Simulation summary

With r2SCAN+rVV10//rev-vdW-DF2, we obtain for the CoCl$_2$* + SiH$_3$* → CoCl* + SiH$_3$Cl* step on the (110) surface of CoSi$_2$ with mixed Co/Si termination (remark: this method puts whole depositions too far uphill) an energy of reaction with all species adsorbed separately of 0.18 eV.
With PBEsol on HSE06 geometries, we obtain for Mg on In's site next to Mg on In's site in bixbyite In2O3 in Ia-3 (charge -1, spin 1/2, on the In site with 6 O at a mean 2.18 Å and the In site with 6 O at a mean 2.19 Å, about C1 symmetry, nucleus: In with 6 O at 2.14 to 2.24 Å, 4.69 Å from the atom with the most spin) (remark: this charge is never the stable one; the isotropic part lacks core polarization) an indium-115 isotropic HFC constant of -58.0 MHz and a ¹¹⁵In anisotropic HF coupling A$_{aniso}$ (A∥ = A$_{iso}$ + 2A_aniso) of 4.16 MHz.
With ωB97M-V/SMD//B3LYP-D4, we obtain for the first intermediate of Si-N bond cleavage by OH⁻ in the silicon nitride cluster model Si(NH$_2$)$_3$-NH$_2$ in aqueous solution (4 further explicit waters, etchant at 1 mol/L, associative path; at this point: adduct) a WBI(Si–N_leaving) of 0.57, a net atomic charge of the silicon centre from intrinsic atomic orbitals of 1.69 e, a q$_{IAO}$(leaving N) of -0.98 e and a Wiberg bond order (WBO) of the new silicon–oxygen bond of 0.49.
With r2SCAN+rVV10, we obtain for the band of the Ga-O stretch of OH bonded to Ga (mixed with the bend of OH bonded to two Zn; the lower in wavenumber of 2 such; 2 modes per cell) at the reacting site before the step O-H* + MoO2Cl2 → O-MoO2Cl* + HCl on amorphous InGaZnO$_4$ surface with 6.9 OH groups per nm² (1.2 nm² surface cell) (remark: such values missed their lab check in r2SCAN+rVV10; one small patch, and a learned potential made the glass) an intensity-weighted centroid of the harmonic frequencies of 618 cm⁻¹ and a ν̃_harm with H replaced by ²H of 523 cm⁻¹.
Calculations on a vacant aluminum site complexed with gallium incorporated on the aluminum sublattice in 2H-AlN (charge -1, spin 1, about C1 symmetry, nucleus: Ga with 4 N at 1.91 to 1.95 Å, part of the defect, 3.78 Å from the atom with the most spin) with PBEsol on HSE06 geometries (remark: the isotropic part lacks core polarization) yield an A$_{iso}$(⁶⁹Ga) of -36.6 MHz and a dipolar hyperfine coupling T(⁶⁹Ga) (A∥ = A$_{iso}$ + 2T) of 1.58 MHz.
Calculations on an O atom (bonded to 1 In, 1 Ga and 1 Zn; 2.74 Å from the defect) at an O vacancy holding one H (charge -1; as H on metal; the missing O was bonded to 4 Zn; nearest metals Zn at 1.8 Å, Zn at 1.9 Å, Zn at 2.1 Å, Zn at 2.1 Å and Ga at 3.5 Å) in amorphous In-Ga-Zn oxide (In:Ga:Zn = 5:1:6) with r2SCAN meta-GGA (remark: such values missed their lab check; a learned potential made the glass; it may ionize in a larger cell; metals trap two of the electrons, and in HSE06 such forms are almost never as stable as charge +1) yield a nuclear quadrupole coupling constant C_Q of ¹⁷O of 4.05 MHz and an asymmetry parameter η of the electric field gradient tensor of 0.44.
Calculations on rhodium incorporated on the zirconium sublattice in baddeleyite (ZrO$_2$) (charge +1, spin 1, about C1 symmetry, nucleus: O with 4 Zr at 2.14 to 2.29 Å, 3.71 Å from the atom with the most spin) with HSE06 hybrid DFT yield a ¹⁷O A$_{iso}$ of -1.88 MHz, a ¹⁷O anisotropic HFCC A$_{aniso}$ (A∥ = A$_{iso}$ + 2A_aniso) of -0.99 MHz, an e²qQ/h for ¹⁷O of -0.78 MHz, a η$_Q$ of 0.84, a ∫(ρ↑ − ρ↓) dV over the atom's Voronoi cell of 0.011 electrons and a N$_s$↑ − N$_s$↓ in the atom's PAW sphere of 0.001 electrons.
With r2SCAN on HSE06 geometries, we obtain for aluminum incorporated on the germanium sublattice in alpha-quartz GeO$_2$ (charge +1, spin 1, about C2 symmetry, nucleus: O with 2 Ge at 1.72 to 1.76 Å, 2.74 Å from the atom with the most spin, mean of 2 alike) (remark: in a test radical the isotropic part was over 25% off the all-electron value) a ¹⁷O A$_{iso}$ of -3.33 MHz and a ¹⁷O anisotropic HFCC A$_{aniso}$ (A∥ = A$_{iso}$ + 2A_aniso) of -5.57 MHz.
Calculations on an N atom (bonded to 2 C and Hf, and to Si of the surface) of intact adsorbed Hf(NMe2)4 on Si0.5Ge0.5(100), with OH on each dimer's Si and H on its Ge, on alternate sides of the row (coverage 0.82 per nm²) with PBEsol ΔSCF on r2SCAN+rVV10 geometries (remark: not checked against measurements; one random arrangement of the alloy; at best metastable, as a reacted form is lower) yield a N 1s XPS peak shift in binding energy, with N bonded to 2 C and one Hf in vapor-phase Hf(NMe2)4 set to zero of 0.44 eV.
Calculations on Al substituting for Hf at the (110) twin boundary in monoclinic HfO2 (substituting for Hf 3.6 Å from the boundary plane, charge -1, one solute atom per 1.15 nm²) with r2SCAN meta-GGA (remark: not checked against measurements; no finite-size charge correction) yield an energy change on moving the solute from a substitutional site in bulk HfO$_2$ to the segregation site of -0.33 eV.
With transition-state theory on rev-vdW-DF2//r2SCAN+rVV10, we obtain for the reaction O-H* + YCp3 → O-Y(C5H5)2* + CpH (first ligand exchange) on hydroxylated bixbyite Y$_2$O$_3$(111) (3.1 bridging OH nm⁻²) (1.94 nm² supercell) (remark: r2SCAN+rVV10 missed its lab check on barriers; a higher saddle may lie on the way) a log10 of the rate constant in s⁻¹ from the adsorbed state at 100 °C of 5.2, a log10 of the rate constant in s⁻¹ from the adsorbed state at 200 °C of 6.8, a log10 of the rate constant in s⁻¹ from the adsorbed state at 300 °C of 7.9 and a log10 of the rate constant in s⁻¹ from the adsorbed state at 400 °C of 8.7.
Calculations on the band of the antisymmetric deformation of CH3 bonded to Si (2 modes per cell) at the reacting site after the step SiH3CH3(g) → SiH2CH3* + H* (at the two atoms of one dimer (bare Si and bare Si)) on clean Si0.25Ge0.75(001)-2×1 (2.5 nm² cell) with DFT (PBEsol) (remark: not checked against measurements; the product may have lower forms) yield an integrated IR absorption intensity per cell, polarised along the surface normal of 4.4 km/mol.
Calculations on selenium incorporated on the oxygen sublattice in α-Ga$_2$O$_3$ in R$\bar{3}$c, #167 (μ$_i$ = μ$_i$(pure element) for every species) with rev-vdW-DF2 with HSE06 band edges (remark: not checked against measurements) yield a defect formation enthalpy with the Fermi energy at midgap of 6.42 eV and a q minimizing the formation energy E$_f$(q) at E$_F$ = E$_g$/2 above the VBM of 0.00 e.
With HSE06 on r2SCAN geometries, we obtain for a Ga atom (neighbours O at 1.86, 1.89 and 1.92 Å; nearest metal Ga at 3.03 Å; 1.66 Å from the defect) with the most spin in its sphere at an O vacancy with one H 3.7 Å away (charge 0; as H on metal; the missing O was bonded to 3 Ga; the metals nearest to the vacant site are Ga at 1.7 Å, In at 2.2 Å, In at 2.3 Å, In at 3.0 Å and Ga at 3.4 Å) in amorphous In-Ga-O with In:Ga = 1:2 (remark: not checked against measurements; a learned potential made the glass; this method's Ga and In couplings were 30 to 70% too small in two measured radicals; the isotropic part lacks core polarization; this form is never the stable one in HSE06) a ⁶⁹Ga isotropic hyperfine coupling constant of 1982 MHz, a ⁶⁹Ga principal HFCC (smallest in magnitude) of 1917 MHz, a ⁶⁹Ga hyperfine tensor eigenvalue of second-largest magnitude of 1920 MHz and a ⁶⁹Ga hyperfine coupling A$_{zz}$ (largest-magnitude principal value) of 2111 MHz.
Calculations on a surface C atom (bonded to 3 H, and to C of the adsorbate; 1.6 Å above the adsorbate-free surface's top heavy atom) beside reacted AlMe3 (split into C2H6Al (on O) and C2H6 (with CH3 from the slab, with no bond to the surface)) on α-cristobalite SiO2(101) with 4.9 OCH3 per nm² (coverage 0.61 per nm²) with r2SCAN+rVV10 (remark: other products may be lower) yield a carbon–hydrogen bond length of 1.09 angstrom and a carbon–carbon bond length to the adsorbed species of 1.52 angstrom.
With r2SCAN meta-GGA, we obtain for carbon at an interstitial site in tetragonal RuO$_2$ in P4$_2$/mnm, #136 (ground-state configuration, C adjacent to 4 O) (remark: run without spin, though r2SCAN would give the crystal moments; rough, from a coarse k-mesh) a trace of the relaxation volume tensor of 10.3 Å³.
Calculations on an ordered monolayer of the phosphonic acid C4H11O3P (R-PO(OH)2 → RPO3H* + ½ H2, R = butyl) on bare θ-TaN(0001), ending in Ta with BEEF-vdW on rev-vdW-DF2 geometries (remark: this kind of calculation missed its lab check; at one density or more, a head's P has sunk onto the metal, so it's no plain phosphonate; at one density or more, a proton has passed between the heads, so the equation gives their average form; at one density or more, a packing that reacted further is lower, so the layer may not last) yield a molecular areal density of lowest energy per molecule (candidates 3.36, 3.84 and 4.48) of 3.84 molecules/nm².
Calculations on the decomposition Mo((CH$_3$)$_3$CN)2(N(CH$_3$)$_2$)2(a) → Mo((CH$_3$)$_3$CN)(N(CH$_3$)$_2$)2(a) + (CH$_3$)$_3$CN(a) on pre-covered Mo(321), 5.4 CH$_3$ nm⁻² (supercell area of 1.67 nm²) with RPBE//rev-vdW-DF2 (remark: the barrier may be far too high, as the path may not begin at the reactant's lowest pose; the layer rearranges into a higher form than its reference, and a lower one may exist; the search may have missed a lower arrangement of the layer; no saddle was found on the path; the clean surface's value is doubtful) yield a gas-referenced peak energy of the proposed pathway relative to that on the bare surface of 4.99 eV.
Calculations on a free-standing (100) slab, 1.28 nm thick, of orthorhombic NiSi in Pnma, #62 (20 atomic planes, both sides ending in Si 0.87 Å above the adjacent Ni plane as cut, ordered Cl overlayer adsorbed on the upper side at 5.4 atoms nm⁻², current in the [010] direction at 300 K) with RPBE on rescaled r2SCAN geometries (remark: not checked against measurements) yield a ballistic-limit G/W of 7.75 G₀/nm, a ballistic conductance per unit cross-sectional area of 0.462 ×10¹⁵ S/m², a ballistic conductance per unit area relative to bulk of 0.821, a bulk-normalized conductivity (CRTA, same τ as bulk) of 0.503 and a ballistic conductance ratio G/G$_{clean}$ (same crystallographic direction) of 0.895.
Calculations on an O atom (bonded to 2 In and 2 Zn; 3.20 Å from the defect) at an O vacancy holding two H (charge 0; as two H on metals; the missing O was bonded to 4 In; nearest metals In at 2.1 Å, In at 2.3 Å, In at 2.4 Å, In at 2.8 Å and Zn at 3.7 Å) in amorphous In-Zn-O with In:Zn = 2:1 with r2SCAN meta-GGA (remark: not checked against measurements; a learned potential made the glass; with the core hole its sign may differ) yield an O 1s binding energy shift in the initial-state approximation, relative to the O mean in the pristine film of 0.54 eV and an O 1s binding energy shift in the initial-state approximation, relative to the same atom without the defect of -0.09 eV.
Calculations on Nb_N in free-standing monolayer h-BN with dielectric-dependent range-separated hybrid r2SCAN (remark: the conduction band edge is a weakly bound state; such values missed their lab check) yield an E$_c$ − ε(+2/+1) of 7.73 eV.
With r2SCAN on PBEsol geometries, we obtain for titanium atoms randomly occupying tungsten lattice sites in cubic W in Im$\bar{3}$m, #229 (concentration of 12.0 per 100 host sites) an approximate relative contribution of tungsten to the PDOS at E$_F$ of 83 % and an approximate relative contribution of titanium to the PDOS at E$_F$ of 17 %.
With r2SCAN+rVV10, we obtain for the etch step (*N)(*O)2SiF + HF(g) + NH3(g) → (*O)2SiF2 + *NH + NH3(g) (HF breaking the Si-N back bond, with NH3 as the proton's relay) on non-crystalline Si$_2$N$_2$O with functional groups at areal densities of 1.7 nm⁻² (NH$_2$), 3.4 nm⁻² (OH) and 3.4 nm⁻² (NH) (at the Si initially bonded to F (1.59 Å), O (1.62 Å), O (1.62 Å) and N (1.70 Å), breaking its 1.70 Å bond, 1.18 nm² cell) (remark: one patch of a glass that a learned potential made; one site of one small amorphous model; the surface is metastable, as it has a lower form) a highest occupied level of the slab relative to the vacuum level before reaction of -6.01 eV and a LUMO level of the slab before the etch step (E$_{vac}$ = 0) of -1.52 eV.
With r2SCAN+rVV10, we obtain for one Pt atom on free-standing pristine monolayer 1H-WSe2, at 2% biaxial tension (where it lands) a Bader charge of Pt of -0.17 e, a Hirshfeld moment on Pt of 0.00 μ_B, a N↑ − N↓ of 0.0 μ_B, a shortest Pt–Se distance d$_{min}$ of 2.40 angstrom and a shortest Pt–W distance d$_{min}$ of 2.71 angstrom.